DFT results

compound & symmetry & functional & remark & result \\
\hline
BiSbSe3 & #62 & DFT-HSE06 & - & calculated smallest valence-to-conduction band separation at the same k-point 1.43 eV; calculated fundamental gap including spin–orbit effects 0.90 eV; calculated Eg^dir (with SOC) 0.94 eV \\
HoB12H12 & #15 & DFT-HSE06 & 4f levels left out & calculated smallest valence-to-conduction band separation at the same k-point 1.60 eV \\